Simulation summary

We ran vdW-DF-C09 on ZnAg3 (space group P63/mmc) and found that its volume per atom is 15.9 Å^3/atom. When ordered Sn0.75Ge0.25SSe (space group P3m1, No. 156) is calculated with PBE+D3(BJ), the volume per atom is 23.2 Å^3/atom.